compound  space group  theory  magnetic moment per atom [μ_B/atom]
MnRh$_2$Ti  Fm$\bar{3}$m, No. 225  PBE  1.19